Calculated properties

[LAK on r²SCAN geometries] amorphous In-Ga oxide (In:Ga = 1:2), Ga atom (neighbours O at 1.75, 1.79 and 1.82 Å; nearest metal Ga at 2.84 Å; 2.15 Å from the defect) at an O vacancy (charge +2; the missing O was bonded to 2 Ga; nearest metals Ga at 2.2 Å, Ga at 2.7 Å, Ga at 2.9 Å, In at 3.4 Å and In at 3.5 Å) (remark: such values missed their lab check; a learned potential made the glass): NQCC C_Q for Ga-71 = 62.0 MHz, η (EFG) = 0.48
[LAK on r²SCAN geometries] amorphous In-Ga-Zn oxide (In:Ga:Zn = 1:2:1), Ga atom (bonded to 4 O; 3.28 Å from the defect) at interstitial H (charge +1; as a hydroxyl; nearest metals Ga at 2.3 Å, Ga at 2.4 Å, In at 2.8 Å, Ga at 2.9 Å and In at 3.0 Å) (remark: such values missed their lab check; a learned potential made the glass; includes a lasting rearrangement of the glass): NQCC C_Q for Ga-71 = 25.2 MHz